Q: What does HSE06, on the structure from r2SCAN, of the electrons alone give for HT-cuprous cyanide?
A: The HSE06 refractive index is 1.812 and the optical birefringence from the HSE06 hybrid functional is 0.492.
Experimentally, CuCN (phase not stated) has a refractive index of 2.07 (at 589 nm, greatest principal value).